| Formula | Symmetry | Functional | Result |
|---|---|---|---|
| monoclinic LiCeI$_4$ (lithium cerium iodide) | P2/m, #10 | r2SCAN+rVV10 | μ_Ce 1.01 μ_B |
| triclinic SrCu$_2$GaF$_8$ (strontium copper gallium fluoride) | P$\bar{1}$, #2 | r2SCAN+U | density of states at the Fermi level 0.47 per eV per atom |
| cubic intermetallic MgNbRuRh | F$\bar{4}$3m, #216 | DFT (r2SCAN) | Mg–Rh nearest-neighbor distance 2.70 Å; Mg–Ru nearest-neighbor distance 2.70 Å; Nb–Ru nearest-neighbor distance 2.70 Å |
| MgZn | Cmcm | DFT (r2SCAN) | energy width ΔE of the hyperbolic window 0.13 eV; interband ε$_2$ averaged over 800–2500 nm 35 |
| monoclinic TlFePuO$_6$ (thallium iron plutonium oxide) | C2/c, #15 | r2SCAN+U | net magnetic moment μ 0.0 μ_B/atom |
| BaHfN2 | P4/nmm | r2SCAN + spin-orbit coupling | spin-splitting energy ΔE (VB) 0.00 meV; VB spin-splitting coefficient α 0.00 eV Å; spin splitting Δ$_{CB}$ 0.00 meV; conduction band spin splitting parameter α$_c$ 0.00 eV Å |
| RuAuZn2 | P4/mmm | DFT (r2SCAN) | small-sphere absorption in water over the 400–700 nm range 17 μm²/μm³; small-sphere absorption in water over the 700–1350 nm range 5.8 μm²/μm³ |
| BaAu2AlSe4 | I222 | r2SCAN+rVV10 | density of states at the Fermi level 0.31 per eV per atom |